First-principles data

crystal & space group & method & remark & bulk modulus [GPa] \\
\hline
InI & P6_3/mmc, No. 194 & MACE-MPA-0 (machine-learned potential) & doubtful: it relaxed to a cell whose proportions differ from the given one's by over 8% & 15 \\
CaRu2As2 & I4/mmm, No. 139 & PBEsol & - & 115 \\